crystal  space group  case  method  remark  result
Ga2NiMn  P4/mmm, #123  lattice fixed to that of MnPdGa2  MS2  -  electronic density of states near the Fermi level (within about 0.2 eV) 0.399 states/eV per atom; Fermi velocity averaged over the Fermi surface 4.788 10⁵ m/s; spin polarization P close to the Fermi level -9.07 %; maximum local spin moment 2.728 μ_B
strontium zinc oxide  R-3m, #166  -2% (10-10) biaxial strain  DFT (PBEsol)  -  electron band mass 0.52 mₑ
Fe2Pt4SeS3  Cm  -  HSE06 hybrid DFT  doubtful: the run may have ended in a false, metastable or unconverged electronic or spin state  computed band gap 0.00 eV
MnGe2  P4/mmm, #123  ferromagnetic (001) sheets with alternating magnetization  PBEsol+SOC  -  electronic density of states near the Fermi level (within about 0.4 eV) 0.638 states/eV per atom; maximum local spin moment 0.698 μ_B; largest orbital moment magnitude on any atom 0.007 μ_B; energy difference ΔE with respect to the ferromagnetically initialised state -1.34 meV per Mn atom
CmPt2  Fd-3m, #227  -1% strain applied along the [111] axis  HSE06 hybrid DFT  -  computed band gap 0.00 eV
HgPb2S2Te  I-4m2, #119  -  AK13  -  hole effective mass mh* harmonically averaged over directions 0.784 mₑ
Rb3KCu2P2  Pm  -  r2SCAN meta-GGA  -  formation energy per atom -0.40 eV atom⁻¹
KCsGe2H6  Pm, #6  -  r2SCAN meta-GGA  -  electron band mass 0.65 mₑ